Simulation summary

- Bi-doped GaSb (F-43m, 5.5×10²⁰ cm⁻³, 3.12% of Sb sites substituted), neutral dopant in a periodic supercell, lattice parameters fixed at undoped r2SCAN+rVV10 values, -43m site symmetry: DFT-r2SCAN (remark: not checked against measurements) average Bi nearest-neighbor distance 2.702 Å, Bi off-centering distance 0.00 Å, avg. NN bond length of the replaced host atom (undoped) 2.643 Å
- InSb (F-43m) with Bi on 3.12% of the Sb sites (4.5×10²⁰ cm⁻³), periodic array of neutral dopants, at the undoped r2SCAN+rVV10 lattice, site symmetry -43m: DFT-r2SCAN (remark: not checked against measurements) average Bi nearest-neighbor distance 2.876 Å, Bi off-centering distance 0.00 Å, avg. NN bond length of the replaced host atom (undoped) 2.824 Å